Q: What does r²SCAN give for V3Ru2Ir in No. 12?
A: The mean distance from the Ru site to its 12 nearest neighbours is 2.701 Å.